Computed values

Calculations on an inhibitor layer of butylamine (bound by BuNH2 + OH* → C4H10N* + H2O) on amorphous Al2O3 with 7.2 OH per nm² (1.11 nm² cell) with HSE06-D3(BJ)//r²SCAN+rVV10 (remark: r2SCAN+rVV10 missed its lab check on layers' densities and losses; one patch of a glass that a learned potential made; some protons have moved; the slab has a lower form) yield a differential adsorption reaction energy per molecule, 0 → 0.9 molecules/nm² (negative = exothermic) of -0.05 eV, a differential adsorption reaction energy per molecule, 0.9 → 1.8 molecules/nm² (negative = exothermic) of -0.51 eV and a differential adsorption reaction energy per molecule, 1.8 → 2.7 molecules/nm² (negative = exothermic) of 0.14 eV. With r²SCAN+rVV10 on rev-vdW-DF2 geometries, we obtain for an ordered monolayer of the thiol C4H10S (R-SH → RS* + ½ H2, R = butyl) on unmodified cobalt (0001) (remark: not checked against measurements; a small difference, which magnifies errors) a reaction energy per additional molecule as coverage goes from 3.81 to 4.76 nm⁻² (negative if favourable) of -1.8 eV and a reaction energy per additional molecule as coverage goes from 4.76 to 5.44 nm⁻² (negative if favourable) of -2.4 eV. With optB88-vdW//r²SCAN+rVV10, we obtain for an inhibitor layer of (dimethylamino)trimethylsilane (bound by SiMe3(NMe2) → SiC5H14N* + ½ H2) on bare Cu(100) slab (1.01 nm² cell) (remark: r2SCAN+rVV10 missed its lab check on layers' densities and losses; the full layer is unfavourable at 200 °C and 100 Pa) a differential adsorption reaction energy per molecule, 1 → 2 molecules/nm² (negative = exothermic) of -0.17 eV. Calculations on an inhibitor layer of butanal (bound by butanal → C4H8O*, opening a bond of the surface) on amorphous Si₃N₄ film surface with NH₂ and NH site densities of 4.3 and 4.3 nm⁻², respectively (1.16 nm² cell) with ωB97M-V//r²SCAN+rVV10 (remark: r2SCAN+rVV10 missed its lab check on layers' densities and losses; one more molecule would fit; one patch of a glass that a learned potential made; the slab has a lower form; this layer may not form) yield a differential adsorption reaction energy per molecule, 0 → 0.9 molecules/nm² (negative = exothermic) of -1.63 eV and a differential adsorption reaction energy per molecule, 0.9 → 1.7 molecules/nm² (negative = exothermic) of -1.06 eV. Calculations on an ordered monolayer of the phosphonic acid C8H19O3P (R-PO(OH)2 → RPO3H* + ½ H2, R = octyl) on unmodified tungsten (110) with rev-vdW-DF2 (remark: not checked against measurements; a small difference, which magnifies errors) yield a reaction energy per additional molecule as coverage goes from 3.54 to 4.04 nm⁻² (negative if favourable) of -3.6 eV and a reaction energy per additional molecule as coverage goes from 4.04 to 4.72 nm⁻² (negative if favourable) of -4.2 eV. Calculations on an ordered monolayer of the sulfonic acid C8H18O3S (R-SO3H → RSO3* + H*, R = octyl, H* on a surface anion) on pristine m-ZrO₂(1̄11) with rev-vdW-DF2 (remark: not checked against measurements; a small difference, which magnifies errors) yield a reaction energy per additional molecule as coverage goes from 2.25 to 4.51 nm⁻² (negative if favourable) of -2.0 eV. Calculations on an inhibitor layer of butylphosphonic acid (bound by BuPO3H2 + OH* → PC4H10O3* + H2O) on methylated amorphous SiO2 (a model of SiOCH), with 2.8 Si-CH3 and 1.4 OH per nm² (1.45 nm² cell) with ωB97M-V//r²SCAN+rVV10 (remark: r2SCAN+rVV10 missed its lab check on layers' densities and losses; another form might fill its gaps; one patch of a glass that a learned potential made; the slab may have a lower form) yield a differential adsorption reaction energy per molecule, 0 → 0.7 molecules/nm² (negative = exothermic) of -0.69 eV and a differential adsorption reaction energy per molecule, 0.7 → 1.4 molecules/nm² (negative = exothermic) of 0.37 eV. With optB88-vdW on rev-vdW-DF2 geometries, we obtain for an ordered monolayer of the phosphonic acid C6H7O3P (R-PO(OH)2 → RPO3H* + ½ H2, R = phenyl) on unmodified tantalum (110) (remark: not checked against measurements; a small difference, which magnifies errors; at one density or more, a proton has passed between the heads, so the equation gives their average form) a reaction energy per additional molecule as coverage goes from 4.35 to 5.21 nm⁻² (negative if favourable) of -1.6 eV. With r²SCAN+rVV10, we obtain for an inhibitor layer of (dimethylamino)trimethylsilane (bound by SiMe3(NMe2) + H* → SiC3H9* + C2H7N) on amorphous HfO2 with 6.7 OH per nm² (1.19 nm² cell) (remark: this method missed its lab check on layers' densities and losses; one patch of a glass that a learned potential made; sensitive to the site) a differential adsorption reaction energy per molecule, 0 → 0.8 molecules/nm² (negative = exothermic) of -1.02 eV, a differential adsorption reaction energy per molecule, 0.8 → 1.7 molecules/nm² (negative = exothermic) of -1.04 eV, a differential adsorption reaction energy per molecule, 1.7 → 2.5 molecules/nm² (negative = exothermic) of -0.73 eV and a differential adsorption reaction energy per molecule, 2.5 → 3.3 molecules/nm² (negative = exothermic) of -0.46 eV. With optB88-vdW//r²SCAN+rVV10, we obtain for an inhibitor layer of benzaldehyde (bound by benzaldehyde → C7H5O* + ½ H2) on bare Ru(0001) (1.57 nm² cell) (remark: r2SCAN+rVV10 missed its lab check on layers' densities and losses) a differential adsorption reaction energy per molecule, 0 → 0.6 molecules/nm² (negative = exothermic) of -2.58 eV, a differential adsorption reaction energy per molecule, 0.6 → 1.3 molecules/nm² (negative = exothermic) of -2.57 eV, a differential adsorption reaction energy per molecule, 1.3 → 1.9 molecules/nm² (negative = exothermic) of -2.51 eV, a differential adsorption reaction energy per molecule, 1.9 → 2.5 molecules/nm² (negative = exothermic) of -1.25 eV and a differential adsorption reaction energy per molecule, 2.5 → 3.2 molecules/nm² (negative = exothermic) of -0.38 eV. With ωB97M-V//r²SCAN+rVV10, we obtain for an inhibitor layer of acetic acid (bound by AcOH + OH* → C2H3O2* + H2O) on native oxide of molybdenum, modeled as amorphous MoO₃ with 4.1 OH per nm² (1.46 nm² cell) (remark: r2SCAN+rVV10 missed its lab check on layers' densities and losses; one patch of a glass that a learned potential made) a differential adsorption reaction energy per molecule, 0 → 0.7 molecules/nm² (negative = exothermic) of -0.06 eV, a differential adsorption reaction energy per molecule, 0.7 → 1.4 molecules/nm² (negative = exothermic) of -0.14 eV, a differential adsorption reaction energy per molecule, 1.4 → 2 molecules/nm² (negative = exothermic) of 0.42 eV, a differential adsorption reaction energy per molecule, 2 → 2.7 molecules/nm² (negative = exothermic) of 0.30 eV and a differential adsorption reaction energy per molecule, 2.7 → 3.4 molecules/nm² (negative = exothermic) of -0.07 eV. Calculations on an inhibitor layer of aniline (bound by aniline + OH* → C6H6N* + H2O) on Cu2O(100) with 5.6 bridging OH per nm² (a model of copper's native oxide) (1.43 nm² cell) with r²SCAN+rVV10 (remark: this method missed its lab check on layers' densities and losses) yield a differential adsorption reaction energy per molecule, 0 → 0.7 molecules/nm² (negative = exothermic) of -0.31 eV, a differential adsorption reaction energy per molecule, 0.7 → 1.4 molecules/nm² (negative = exothermic) of -0.42 eV, a differential adsorption reaction energy per molecule, 1.4 → 2.1 molecules/nm² (negative = exothermic) of -0.44 eV, a differential adsorption reaction energy per molecule, 2.1 → 2.8 molecules/nm² (negative = exothermic) of -0.54 eV, a differential adsorption reaction energy per molecule, 2.8 → 3.5 molecules/nm² (negative = exothermic) of -0.32 eV and a differential adsorption reaction energy per molecule, 3.5 → 4.2 molecules/nm² (negative = exothermic) of -0.53 eV.